Calculated properties

rhombohedral ordered BiSbSe1.5Te1.5 (space group R3m, no. 160), (0001)-plane biaxial strain: +2%, cell clamped out of plane; PBE+D3(BJ); calculated Eg 0.21 eV
rhombohedral CuSbF4 (space group R-3m, no. 166); PBE; formation enthalpy -1.66 eV/atom
orthorhombic ordered HfSi0.5Ge0.5 (space group Pmmm, no. 47); PBE (remark: without LO-TO splitting); maximum zone-center phonon frequency (no LO-TO splitting) 305 cm^-1
BaSrSi4 (space group P2/m); WC; volume 24.0 A^3/atom